Simulation summary

## Ag2MgSiS4 (space group Pc)
the study of doping limits (r2SCAN, against HSE06's band edges) results
Fermi-level limit for hole doping, measured upward from the top of the valence band: 0.50 eV
E_C − E_F at the n-type doping limit: 1.52 eV
larger of the n-type and p-type doping limits: 1.52 eV

## In2AlN3 (space group I-4m2)
the study of doping limits (r2SCAN+rVV10, against HSE06's band edges) results
Fermi-level limit for hole doping, measured upward from the top of the valence band: 0.55 eV
E_C − E_F at the n-type doping limit: -1.73 eV